Calculated properties

When a Si vacancy (V_Si) in TaSi2 (space group P6222, no. 180) is calculated with RPBE + dilute-defect thermodynamics (remark: not checked against measurements), the E_f,eff (low T, stoichiometric composition) is 1.74 eV.
We ran rev-vdW-DF2//r²SCAN+rVV10 on the removal of one surface atom as PtCl(g) on platinum (110) surface, bare before adsorption, with 9.2 × 10¹⁴ Cl atoms/cm² adsorbed (cell area 0.87 nm²) (remark: not checked against measurements; an upper bound) and found that its energy cost of removal at the easiest site found, with any ligands abstracted from the surface is 4.93 eV.
We ran DFT (r2SCAN) on an In atom (bonded to 4 O; 3.91 Å from the defect) at interstitial H (charge -1; as H on metal; nearest metals Zn at 1.7 Å, In at 1.9 Å, Zn at 3.0 Å, Ga at 3.3 Å and Ga at 3.5 Å) in low-density amorphous InGaZnO4 (5.53 g/cm³) (remark: not checked against measurements; a learned potential made the glass; usually not the lowest form at this charge; without the cell's charged background, about 0.2 eV higher per unit of positive charge; with the core hole its sign may differ) and found that its initial-state contribution to the In 1s binding energy shift from the average over In atoms in the defect-free film is 0.09 eV and its initial-state In 1s core-level shift (CLS) from the same atom's binding energy in the pristine structure is -0.05 eV.
We ran hybrid DFT (HSE06) on N_O with added F near the a-Al2O3/a-InGaZnO4 interface (0.2 Å from interface 1 on the amorphous InGaZnO4 side) (remark: one site in one model; one charge is only metastable; the glass itself may hold the carrier; includes a wider rearrangement of the stack; this method missed its lab check) and found that its (+1/0) charge transition level above the VBM of amorphous InGaZnO4 is 3.00 eV and its (+1/-2) charge transition level above the VBM of amorphous InGaZnO4 is 2.67 eV.
When the reaction Ru(cymene)(tmm)* → Ru(cyclo[C(C(CH3)2)CHCHC(CH3)CHCH])(tmm)* + H* on Ru(0001) (cymene: p-cymene, tmm: trimethylenemethane) is calculated with optB88-vdW//rev-vdW-DF2 (remark: this method puts whole depositions too far uphill), the reaction energy for separately adsorbed reactants and products is -2.89 eV.
When the reaction N-H* + Mo(NtBu)2(NMe2)2 → N-Mo(NtBu)2(NMe2)* + HNMe2 (first ligand exchange) on β-Si3N4(0001) surface with 6.0 NH2/nm² and 6.0 NH/nm² (surface supercell of 1.50 nm²) is calculated with RPBE//r²SCAN+rVV10 (remark: not checked against measurements), the adsorption energy before reaction (negative if bound) is 0.54 eV, the energy of the separated products relative to the separated reactants is 0.53 eV and the energy of the adsorbed products relative to the separated reactants, before desorption is 2.06 eV.
When aqueous-phase scission of the gallium–phosphorus bond in Ga(OH)2(H2O)-PH2 (a molecular model for GaP) by the OH⁻ ion (with 2 extra water molecules treated explicitly, 1 mol L⁻¹ etchant, via hydrolysis) is calculated with DLPNO-CCSD(T)/CBS//B3LYP-D4 plus ωB97M-V/SMD solvation (remark: this method missed its lab check; includes the metal's uptake of water; the metal may hold too few waters), the G(reactant complex) − G(separated reactants) at 25 °C is -65.3 kJ mol⁻¹, the relative Gibbs free energy of TS1 (Ga-O bond making, Ga-P bond breaking, 25 °C, separated reactants = 0) is 35.2 kJ mol⁻¹, the Gibbs energy of the intermediate relative to the separated reactants (with the bond broken and no new group other than water on the metal, 25 °C) is 10.9 kJ/mol, the G(TS2) − G(separated reactants) for H transfer at 25 °C is 11.2 kJ mol⁻¹ and the Gibbs free energy of the product complex relative to the separated reactants at 25 °C is -69.8 kJ mol⁻¹.
When the surface reaction CH2NH2_ads → CH2NH_ads + H_ads on NiSi(111), Ni/Si termination is calculated with harmonic transition-state theory on optB88-vdW//rev-vdW-DF2 (remark: the same calculation in rev-vdW-DF2 missed its lab check on barriers), the log10 of the forward rate constant in s⁻¹ at 200 °C is 7.2, the log10 of the forward rate constant in s⁻¹ at 300 °C is 8.2, the log10 of the forward rate constant in s⁻¹ at 400 °C is 8.8 and the log10 of the site-normalized backward rate constant in s⁻¹ at unit coverages, 300 °C is 2.1.
When MoO2Cl2 adsorbed on a full inhibitor layer of benzotriazole (bound by benzotriazole + OH* → C6H4N3* + H2O; 2.1 per nm²) on amorphous SiO2 with 4.1×10¹⁴ OH/cm² (supercell area 1.45 nm², p_gas = 10 Pa) is calculated with transition-state theory on rev-vdW-DF2//r²SCAN+rVV10 (remark: not checked against measurements; one patch of a glass that a learned potential made; the slab has a lower form; with estimated vibrations), the log10(equilibrium coverage) of the molecularly adsorbed species at 400 °C, as a fraction of sites and with reactions neglected is -6.2.
When one H2 molecule on free-standing pristine monolayer InSe is calculated with transition-state theory on r²SCAN+rVV10 (remark: not checked against measurements; rough, by a factor of ten or more; no tunnelling), the log10(k/s⁻¹) for crossing the permeation barrier, per pore, from the gas at 1 bar and 25 °C is -23.4, the log10(prefactor/s⁻¹) for single-pore barrier crossing from the gas (p = 1 bar, T = 25 °C) is 5.4, the log10(k/s⁻¹) for crossing the permeation barrier, per pore, from the gas at 1 bar and 400 °C is -6.4 and the log10(prefactor/s⁻¹) for single-pore barrier crossing from the gas (p = 1 bar, T = 400 °C) is 6.4.
When the reactant complex of the gas-phase abstraction AlH(CH3)2 + CH3 → Al(CH3)2 + CH4 (doublet) is calculated with ωB97M-V//ωB97X-D3(BJ) (remark: not checked against measurements), the ΔH(298 K) relative to separated reactants is -25.0 kJ mol⁻¹.
When an In atom (bonded to 5 O; 3.09 Å from the defect) at interstitial H (charge -1; as H on metal; nearest metals In at 1.7 Å, In at 2.1 Å, In at 3.1 Å, Ga at 3.2 Å and Ga at 3.4 Å) in amorphous InGaZnO_x (In/Ga/Zn molar ratio 4/1/1) is calculated with DFT (r2SCAN) (remark: not checked against measurements; a learned potential made the glass; usually not the lowest form at this charge; without the cell's charged background, about 0.2 eV higher per unit of positive charge; with the core hole its sign may differ), the initial-state contribution to the In 1s binding energy shift from the average over In atoms in the defect-free film is 0.48 eV and the initial-state In 1s core-level shift (CLS) from the same atom's binding energy in the pristine structure is -0.12 eV.